First-principles data

| Formula | Case | Functional | Remark | Activation barrier from the adsorbed reactant [eV] |
|---|---|---|---|---|
| reaction Co(CH3CH(CH2)CH3)(tmeda)Cl* → Co(CH3C(CH2)CH3)(tmeda)Cl* + H* on Al/Co-terminated CoAl(110) | tmeda: tetramethylethylenediamine | optB88-vdW//rev-vdW-DF2 | the same calculation in rev-vdW-DF2 missed its lab check; a bond is so stretched that an adsorbate may be little more than its pieces; the barrier may be far too high, as the path may not begin at the reactant's lowest pose | 0.86 |